We ran LDA on Ca-substituted perovskite SrTiO3 (4 Ca on Sr sites per 8 formula units) (one quasi-random cell, (001) film clamped to the lattice of LaNiO3, space group Pm, pseudocubic axes a ≤ b) (remark: the same calculation in PBEsol on the r2SCAN+rVV10 structure missed its lab check; for one orientation of the dopants) and found that its ε_∞,aa is 6.21, its high-frequency dielectric constant along b is 6.25 and its electronic (ion-clamped) permittivity along c is 5.77.

When perovskite NaTaO3 ((001) film at +3% biaxial strain, space group Cc, pseudocubic axes a ≤ b) is calculated with LDA (remark: the same calculation in PBEsol on the r2SCAN+rVV10 structure missed its lab check), the ε_∞,aa is 5.01, the high-frequency dielectric constant along b is 5.01 and the electronic (ion-clamped) permittivity along c is 5.11.

When SrHfO3 perovskite (1 Ca_Hf + 1 O vacancy per 8 f.u.) (lowest-energy config. found, stress = 0, SG P1, pseudocubic a ≤ b ≤ c) is calculated with LDA (remark: the same calculation in PBEsol on the r2SCAN+rVV10 structure missed its lab check), the ε_∞,aa is 4.35, the high-frequency dielectric constant along b is 4.29 and the electronic (ion-clamped) permittivity along c is 4.32.

We ran LDA on rutile TiO2:Mg (1 Mg_Ti + 1 Mg_i per 16 f.u.) (lowest-energy config. found, stress = 0, SG Cm, ideal rutile axes, a ≤ b) (remark: the same calculation in PBEsol on the r2SCAN+rVV10 structure missed its lab check; the rutile cell can't hold a distortion that may lower it) and found that its ε_∞,aa is 6.32, its high-frequency dielectric constant along b is 6.32 and its electronic (ion-clamped) permittivity along c is 7.66.

We ran PBEsol on the RP-type layered perovskite Ba2TiO4 (film with -2% equibiaxial strain in the (001) plane, I4/mmm symmetry, Ruddlesden-Popper prototype cell axes, a ≤ b) (remark: the same calculation in PBEsol on the r2SCAN+rVV10 structure missed its lab check) and found that its ε_∞,aa is 5.42, its high-frequency dielectric constant along b is 5.42 and its electronic (ion-clamped) permittivity along c is 4.99.

We ran PBEsol on r2SCAN+rVV10 geometries on Y-doped rutile TiO2 with 2 Y replacing Ti and 1 O vacancy per 8 formula units (+2% biaxially strained (001) film, most stable arrangement identified, orthorhombic Imm2, axes as in ideal rutile, taking a ≤ b) (remark: this method missed its lab check) and found that its ε_∞,aa is 5.29, its high-frequency dielectric constant along b is 5.29 and its electronic (ion-clamped) permittivity along c is 5.89.

When Ruddlesden-Popper Sr3Ti2O7 with Ti-site Zr substitution (x = 1/2 per formula unit) (stress-free, space group C2, the ideal Ruddlesden-Popper cell's axes a ≤ b) is calculated with PBEsol (remark: the same calculation in PBEsol on the r2SCAN+rVV10 structure missed its lab check; its symmetry isn't settled), the ε_∞,aa is 5.19, the high-frequency dielectric constant along b is 5.20 and the electronic (ion-clamped) permittivity along c is 5.03.

We ran LDA on Hf-substituted perovskite BaTiO3 (3 Hf on Ti sites per 8 formula units) (Cm (No. 8), single SQS cell at zero stress, a ≤ b ≤ c in the pseudocubic setting) (remark: the same calculation in PBEsol on the r2SCAN+rVV10 structure missed its lab check) and found that its ε_∞,aa is 5.53, its high-frequency dielectric constant along b is 5.40 and its electronic (ion-clamped) permittivity along c is 5.40.

We ran LDA on a rocksalt-structured MgO/BeO superlattice with (110) interfaces (2/1 periodicity in cation planes, stress-free P21/m structure, pseudocubic frame with a ≤ b) (remark: the same calculation in PBEsol on the r2SCAN+rVV10 structure missed its lab check) and found that its ε_∞,aa is 3.10, its high-frequency dielectric constant along b is 3.10 and its electronic (ion-clamped) permittivity along c is 3.11.

We ran PBEsol on Zr-substituted perovskite SrTiO3 (1 Zr on Ti sites per 4 formula units) (pseudomorphic (110) film on SrRuO3, P1 phase, pseudocubic frame with a ≤ b) (remark: the same calculation in PBEsol on the r2SCAN+rVV10 structure missed its lab check; for one orientation of the dopants) and found that its ε_∞,aa is 5.62, its high-frequency dielectric constant along b is 5.62 and its electronic (ion-clamped) permittivity along c is 5.63.

When the RP-type layered perovskite Sr2HfO4 (P42/ncm, fully optimized at zero pressure, axes referred to the Ruddlesden-Popper aristotype, a ≤ b) is calculated with LDA (remark: the same calculation in PBEsol on the r2SCAN+rVV10 structure missed its lab check), the ε_∞,aa is 4.12, the high-frequency dielectric constant along b is 4.12 and the electronic (ion-clamped) permittivity along c is 4.09.

We ran PBEsol on r2SCAN+rVV10 geometries on Sn-alloyed anatase TiO2 with 1 Sn on the Ti sublattice per 8 formula units (film with 0% equibiaxial strain in the (001) plane, P-42m symmetry, undistorted anatase axes ordered a ≤ b) (remark: this method missed its lab check) and found that its ε_∞,aa is 6.40, its high-frequency dielectric constant along b is 6.40 and its electronic (ion-clamped) permittivity along c is 5.94.

When the rutile phase of TiO2 ((001) film coherently strained to SnO2, space group I-4, ideal rutile axes with a ≤ b) is calculated with LDA (remark: the same calculation in PBEsol on the r2SCAN+rVV10 structure missed its lab check), the ε_∞,aa is 6.51, the high-frequency dielectric constant along b is 6.51 and the electronic (ion-clamped) permittivity along c is 8.50.

When rutile-phase TiO2 containing 1 Sc in place of Ti and 1 F in place of O per 16 formula units (lowest-energy config. found, stress = 0, SG Cm, ideal rutile axes, a ≤ b) is calculated with LDA (remark: the same calculation in PBEsol on the r2SCAN+rVV10 structure missed its lab check), the ε_∞,aa is 6.97, the high-frequency dielectric constant along b is 6.97 and the electronic (ion-clamped) permittivity along c is 8.31.

We ran PBEsol on r2SCAN+rVV10 geometries on perovskite SrHfO3 with 1 Sc for Hf and 1 interstitial H in 8 formula units (lowest arrangement found, stress-free, space group P1, pseudocubic axes a ≤ b ≤ c) (remark: this method missed its lab check) and found that its ε_∞,aa is 4.42, its high-frequency dielectric constant along b is 4.42 and its electronic (ion-clamped) permittivity along c is 4.35.

When Mg-doped rutile TiO2 with 1 Mg replacing Ti and 1 O vacancy per 8 formula units (most stable configuration found, (101)-oriented film pseudomorphic on MoO2, P1 symmetry, axes of the ideal rutile cell) is calculated with LDA (remark: the same calculation in PBEsol on the r2SCAN+rVV10 structure missed its lab check; for one orientation of the dopants), the ε_∞,aa is 5.70, the high-frequency dielectric constant along b is 5.90 and the electronic (ion-clamped) permittivity along c is 6.83.